When TbCrTeO₆ (space group P-31c, no. 163) is calculated with r2SCAN+U (remark: 4f levels left out), the computed band gap is 3.2 eV.
We ran r2SCAN+U on Ba₃Fe₂O₅ (space group Immm, no. 71) and found that its shear modulus is 45 GPa and its Young's modulus is 117 GPa.
When ScTi₃N₄ (space group Cmmm, no. 65) is calculated with r2SCAN, at 300 K with vibrations, the volume at 300 K with vibrations by r2SCAN is 9.99 Å³ per atom.
When CdTi₂O₅ (space group Cmcm, no. 63) is calculated with r2SCAN+rVV10, the computed band gap is 3.0 eV.
When wurtz-stannite Li₂CdSnS₄ is calculated with r2SCAN, the formation energy is -1.0 eV per atom.
We ran r2SCAN on YPtGa (space group Pnma, no. 62) (wavelength: 633, thickness: 10) and found that its yellowness b* is 6, its chroma C* is 7, its share of sunlight that a flat surface absorbs is 42 %, its transmittance of daylight through a film 10 nm thick is 36 %, its width of the hyperbolic range of photon energy is 0.00 eV and its contrast of the reflectance between polarisations at 633 nm is 9 points.
When Sr₃Ir(CN)₃ (space group P6₃/m, no. 176) is calculated with AMSET without the carriers' screening of phonons (r2SCAN's bands fitted to HSE06's, with spin-orbit coupling), the mobility of holes at 600 K by AMSET is 0.0 cm²/(V s), the peak power factor with holes at 600 K by AMSET is 1.9 μW/(cm K²), the Seebeck coefficient with 10¹⁹ holes per cm³ at 600 K by AMSET is 606 μV/K, the peak figure of merit with holes at 600 K for an assumed lattice is 0.11, the mobility of holes at 600 K by AMSET along the second-best axis is 0.0 cm²/(V s) and the rate at which polar phonons scatter holes in the pure crystal at 600 K is 999.7 per ps.
When Y₆Ga₂N (space group Fm-3m, no. 225) is calculated with anisotropic Eliashberg theory in r2SCAN, the superconducting temperature by anisotropic Eliashberg theory in r2SCAN, with any correction for spin-orbit coupling is 1.0 K.